Simulation summary

- Cs3Ag2I7 in I4/mmm, tetragonal: r²SCAN+rVV10 calculated SOC-corrected band gap 0.00 eV